DFT results

We ran r2SCAN+rVV10 on the reaction Cl* + H* → HCl(g) (recombinative desorption) at two neighbouring atoms of a step's edge (Ge-Cl and Ge-H) on otherwise H-terminated Si(001)-(2×1) with nonrebonded SB steps (4.73 nm² surface cell) (remark: the saddle may be that of another motion) and found that its Cl-H distance at the transition state (a bond that the reaction forms) is 1.30 Å, its Ge-H distance at the transition state (a bond that the reaction breaks) is 3.60 Å, its Ge-Cl distance at the transition state (a bond that the reaction breaks) is 2.70 Å and its lower bound on the transition state's imaginary frequency is 263 cm-1.